rev-vdW-DF2//r2SCAN+rVV10 run on bare Ru(0001), reaction C2F3O2* → CF3* + CO2 at a full inhibitor layer of CF3COOH (bound by CF3COOH → C2O2F3* + ½ H2; 6.3 per nm²), 1.57 nm² cell (remark: r2SCAN+rVV10 missed its lab check on layers' densities and losses; other bonds change too; the gaseous product is hardly bound there) finished: E_rxn, adsorbed final state = 1.53 eV
scalar-relativistic Hartree-Fock run on an isolated pair of neutral Ar and Mn atoms, lowest electronic state found, relative to the separate atoms (remark: not checked against measurements) finished: potential energy of interaction with the atoms 1.8 Å apart = 5.596 eV, potential energy of interaction with the atoms 2 Å apart = 3.139 eV, potential energy of interaction with the atoms 2.2 Å apart = 1.906 eV, potential energy of interaction with the atoms 2.4 Å apart = 1.236 eV, potential energy of interaction with the atoms 2.6 Å apart = 0.832 eV, potential energy of interaction with the atoms 2.8 Å apart = 0.567 eV
r2SCAN on HSE06 geometries run on ZnGaInO₄ in P2/m, #10, vanadium incorporated on the Ga sublattice, Ga and Zn ordered in rows, charge +1, spin 1/2, about Cs symmetry, nucleus: In with 6 O at 2.14 to 2.22 Å, 3.63 Å from the atom with the most spin, mean of 2 alike finished: Voronoi spin population of the atom = 0.004 electrons
DFT-r2SCAN run on amorphous gallium-zinc oxide (1:2 Ga:Zn), Zn atom (bonded to 4 O; 3.33 Å from the defect) at an O vacancy holding two H (charge +2; as one H on metal and a hydroxyl; the missing O was bonded to 1 Ga and 3 Zn; nearest metals Ga at 1.9 Å, Zn at 1.9 Å, Zn at 2.1 Å, Zn at 2.8 Å and Zn at 3.3 Å) (remark: not checked against measurements; a learned potential made the glass; without the cell's charged background, about 0.2 eV higher per unit of positive charge; with the core hole its sign may differ) finished: initial-state contribution to the Zn 1s binding energy shift from the average over Zn atoms in the defect-free film = 0.37 eV, defect-induced initial-state shift in the Zn 1s binding energy of the same atom = 0.22 eV
LAK run on Nb3Sb in Pm-3n, r2SCAN structure finished: G/A (ballistic) across (001) = 0.224 ×10¹⁵ S/m², G/A (ballistic) across (110) = 0.234 ×10¹⁵ S/m², G/A (ballistic) across (111) = 0.243 ×10¹⁵ S/m²
HSE06-D3(BJ) on r2SCAN+rVV10 geometries run on one Ne atom on defective freestanding ML 1H-WS₂ (single S vacancy in the top plane), at the TS for diffusion through the layer finished: total magnetization = 2 μ_B, size of the largest atomic moment that opposes the main one (in its PAW sphere) = 0.15 μB, size of the largest atomic moment (in its PAW sphere) = 0.70 μB, calculated Γ-point band gap (80-atom sheet supercell) = 0.84 eV
DFT-r2SCAN run on Nb in Im-3m, free-standing 0.49 nm diameter [111] nanowire, 3 atoms per repeat (remark: not checked against measurements; magnetic here, unlike the bulk, perhaps spuriously) finished: per-atom excess energy E_exc vs. bulk (0 K) = 2.372 eV per atom, effective surface energy γ_eff at 0 K (excess energy per nominal area) = 2.56 J/m²
r2SCAN ΔSCF on r2SCAN+rVV10 geometries run on gaseous methoxytrimethylsilane (SiMe3(OMe)), O atom (bonded to C and Si), isolated molecule finished: binding energy E_b of the oxygen 1s level with respect to the vacuum level on a scale anchored to one measured peak = 537.58 eV, O 1s binding energy shift relative to O bonded to 2 H in gas-phase H₂O = -2.32 eV, initial-state contribution to the oxygen 1s chemical shift from oxygen with 2 bonded hydrogen neighbours in H₂O vapour = -0.59 eV, final-state contribution to the O 1s core-level shift relative to O bonded to 2 H in gas-phase H₂O = -1.73 eV
B3LYP-D4/C-PCM with no outer waters run on Zr(C₂H₅NO₂)(OH)₂(H₂O)₄²⁺ (aq), distorted dodecahedral, singlet, ligand bound by 2 carboxyl O, protonated at amine N; ligand, in any protonation state: glycinate finished: largest harmonic vibrational wave number ν̃ = 3827 cm-1
DFT-r2SCAN run on orthorhombic (oIII, Pca2_1) ZrO₂ with 3.12% of its oxygen sites left vacant without charge compensation, (001) film, ε_biaxial = -2%, Zr₃₂O₆₂ per cell (remark: not checked against measurements) finished: tr(ε^S)/3 (static, relative) = 24.2, low-frequency dielectric constant along the growth direction at constant strain = 26.4, orientationally averaged ε_∞ = 5.49, static dielectric constant along the long a axis at fixed strain = 20.9, constant-strain static dielectric constant, b-axis component = 25.1, static relative permittivity ε_r along the polar c-axis at constant strain = 26.4
DFT-HSE06 run on Sm-doped, O-deficient tetragonal ZrO₂ (P42/nmc) with Sm on 6.25% of cation sites and compensating vacancies on 1.56% of O sites, stress-free, Zr₃₀Sm₂O₆₃ SQS supercell, one configuration (remark: the same calculation in r2SCAN+rVV10 missed its lab check) finished: tr(ε^S)/3 (static, relative) = 45.3, ε_min^S (static, smallest principal value) = 21.6, intermediate principal static κ at fixed strain = 56.6, greatest principal value of the static relative permittivity tensor at zero strain change = 57.8
ωB97M-V//PBE0-D3(BJ) run on gaseous ScCl3, 10 Pa diluted in 100 Pa N₂ (remark: not checked against measurements) finished: log10 of the thermodynamic equilibrium fraction of formula units found as monomers at T = 100 °C = -7.5, log10 of the thermodynamic equilibrium fraction of formula units found as monomers at T = 200 °C = -4.6, log10 of the thermodynamic equilibrium fraction of formula units found as monomers at T = 300 °C = -2.6, log10 of the thermodynamic equilibrium fraction of formula units found as monomers at T = 400 °C = -1.3